Ga3AlBa2O8 (P3) / SOGGA11 (remark: doubtful: the cell and its end members may not have kept one structure) / energy of mixing from BaAl2O4 and BaGa2O4 in the P6322 structure: -7.321 meV/atom